DFT results

Formula; System; Functional; Remark; ZPE correction to Ea,fwd with ordinary hydrogen (protium) [eV]; Zero-point energy correction to the forward activation energy, with deuterium [eV]; ΔZPE of the reverse barrier with hydrogen [eV]; ZPE correction to the reverse activation energy (D) [eV]; Reaction ZPE change, products minus reactants, with ¹H [eV]; Zero-point energy correction to the reaction energy, with deuterium [eV]
N vacancy near the SiO₂/Al₀.₂₅Ga₀.₇₅N interface, polar faces of Al₀.₂₅Ga₀.₇₅N; 5.9 Å into the Al0.25Ga0.75N from interface 2, the N face, (000-1), of Al0.25Ga0.75N against SiO2, total charge +2, reaction: H in the N vacancy → the vacancy + H on a nearby anion; DFT-r2SCAN; "one path at one site in one model; the products have a lower arrangement; only H's modes are counted; not checked against measurements"; -0.001; -0.001; -0.152; -0.108; 0.151; 0.107
an O vacancy near the interface of Si4O5N2 on Si(001); 1.3 Å into the Si from interface 2, total charge +1, reaction: Si-H-Si → Si-Si + H on a nearby anion; DFT-r2SCAN; "one path at one site in one model; the products have a lower arrangement; only H's modes are counted; not checked against measurements"; -0.079; -0.056; -0.138; -0.097; 0.059; 0.042